DFT results

Crystal; Case; Functional; Remark; Result
clean Si(111) (2×2) surface with adatoms and rest atoms; etch step Br2(g) → 2 Br (each on 1 Si), with the surface's Si-Si and Si-Si and Si-Si parted, and Si-Si formed (Br2 breaking its Br-Br bond), 1.54 nm² cell; HSE06-D3(BJ)//r2SCAN+rVV10; not checked against measurements; reaction energy ΔEr from the isolated reactants to the product -3.51 eV
otherwise uncovered GaP(110); "reaction AsH2* → AsH* + H* (decomposition of an adsorbed fragment; the group's H moves to a surface P atom that is three or more bonds from its site, and its As atom bonds to a surface P atom that is three or more bonds from its site) at two bonded surface atoms (Ga-AsH2 and P-H), 1.25 nm² cell"; r2SCAN+rVV10; the saddle may be that of another motion; ΔZPE‡ -0.03 eV
amorphous InGaZnO_x (In/Ga/Zn molar ratio 2/1/2); O atom (bonded to 3 In and 1 Zn at 1.99 to 2.31 Å), defect-free, quenched sample 6; r2SCAN meta-GGA; "such values missed their lab check; a learned potential made the glass"; "nuclear quadrupole coupling constant C_Q of ¹⁷O 1.76 MHz; quadrupolar asymmetry 0.71"
amorphous In-Ga mixed oxide with a molar In-to-Ga ratio of 1:2; "Ga atom (bonded to 4 O; 3.96 Å from the defect) at an O vacancy (charge +2; the missing O was bonded to 3 Ga; nearest metals Ga at 1.9 Å, Ga at 2.1 Å, Ga at 2.4 Å, Ga at 3.1 Å and In at 3.3 Å)"; LAK on r2SCAN geometries; "such values missed their lab check; a learned potential made the glass"; ⁷¹Ga C_Q -15.4 MHz